According to r2SCAN with spin-orbit coupling, tetragonal LiTl5Ag4S10 in I-4, No. 82 (temperature: 300, doping: 20) has a transport effective mass of electrons for n = 10²⁰ cm⁻³ at 300 K of 0.29 m₀, a peak thermoelectric power factor (PF) for electrons at 300 K with a constant relaxation time of 10 fs of 0.8 μW/(cm K²), a doping-optimised n-type power factor along the most favourable axis at 300 K for a 10 fs scattering time of 0.8 μW/(cm K²), a hole conductivity effective mass m*_c (p = 10²⁰ cm⁻³, T = 300 K) of 1.20 m₀, a p-type power factor maximised over carrier concentration at 300 K for a 10 fs scattering time of 10.5 μW/(cm K²) and a p-type PF_max (best axis, 300 K, τ = 10 fs) of 11.2 μW/(cm K²).

According to DFT-r2SCAN, CaSn2Te3 in P-3m1 (temperature: 300, doping: 20) has a transport effective mass of electrons for n = 10²⁰ cm⁻³ at 300 K of 0.41 m₀, a complexity factor N_v*K* at an electron doping level of 10²⁰ cm⁻³ and T = 300 K of 2.9, a peak thermoelectric power factor (PF) for electrons at 300 K with a constant relaxation time of 10 fs of 16.9 μW/(cm K²), a doping-optimised n-type power factor along the most favourable axis at 300 K for a 10 fs scattering time of 30.2 μW/(cm K²), a thermoelectric power factor (PF) anisotropy ratio, best/worst axis, with electron doping optimized for the best axis (T = 300 K) of 1.0 and a hole conductivity effective mass m*_c (p = 10²⁰ cm⁻³, T = 300 K) of 0.30 m₀.

At the r2SCAN with spin-orbit coupling level, half-Heusler ZrNiSn (temperature: 300, doping: 20) shows a transport effective mass of electrons for n = 10²⁰ cm⁻³ at 300 K of 0.62 m₀, a peak thermoelectric power factor (PF) for electrons at 300 K with a constant relaxation time of 10 fs of 15.2 μW/(cm K²), a doping-optimised n-type power factor along the most favourable axis at 300 K for a 10 fs scattering time of 15.2 μW/(cm K²), a hole conductivity effective mass m*_c (p = 10²⁰ cm⁻³, T = 300 K) of 0.99 m₀, a p-type power factor maximised over carrier concentration at 300 K for a 10 fs scattering time of 19.3 μW/(cm K²) and a p-type PF_max (best axis, 300 K, τ = 10 fs) of 19.3 μW/(cm K²).

At the r2SCAN with spin-orbit coupling level, monoclinic K3Cu3W2S7 in P2_1, No. 4 (temperature: 300, doping: 20) shows a transport effective mass of electrons for n = 10²⁰ cm⁻³ at 300 K of 0.68 m₀, a peak thermoelectric power factor (PF) for electrons at 300 K with a constant relaxation time of 10 fs of 9.0 μW/(cm K²), a doping-optimised n-type power factor along the most favourable axis at 300 K for a 10 fs scattering time of 14.3 μW/(cm K²), a hole conductivity effective mass m*_c (p = 10²⁰ cm⁻³, T = 300 K) of 1.59 m₀, a p-type power factor maximised over carrier concentration at 300 K for a 10 fs scattering time of 16.0 μW/(cm K²) and a p-type PF_max (best axis, 300 K, τ = 10 fs) of 49.1 μW/(cm K²).